Calculated properties

Within hybrid DFT (HSE06), ScCaB4 (space group #191) (remark: doubtful: it includes the strain energy of another functional's geometry) is found to have an E_form of -0.5 eV atom⁻¹.
Within DFT-LDA, PdRb2Se2(100) (space group #71) (t_film = 7.6 Å) is found to have a calculated E_gap of 0.3 eV.
PdFeNb2(110) (space group #123) (t_film = 4.0 Å) was studied in DFT (r2SCAN), where its mean nearest-neighbour (NN) spacing equals 2.462 angstrom, its z_max − z_min of the slab's atomic positions equals 1.964 angstrom and its smallest interatomic separation equals 2.406 angstrom.
Within hybrid DFT (HSE06), InScSr(100) (space group #129) (t_film = 4.9 Å) is found to have a VBM depth below vacuum of 2.5 eV.